DFT results

* Ru(EtCp)2 adsorbed on bare Mo(110), coverage 0.89 per nm², intact: vdW-DF2 (remark: partly dissociated, with a bond stretched by over 18%) length of the shortest adsorbate-to-surface Ru-Mo bond 2.71 Å
* RuCp2 adsorbed on bare β-Mo2N(001), coverage 0.69 per nm², intact: rev-vdW-DF2 (remark: partly dissociated, with a bond stretched by over 18%; the surface is metastable, as it has a lower form; a bond of the surface opens) length of the shortest adsorbate-to-surface Ru-Mo bond 2.53 Å